With r2SCAN, we obtain for Al2 Ga1 In1 P3 Sb1 (#6) an average distance from Ga to its 4 nearest neighbors of 2.478 Å and an average distance from Al to its 4 nearest neighbors of 2.459 Å.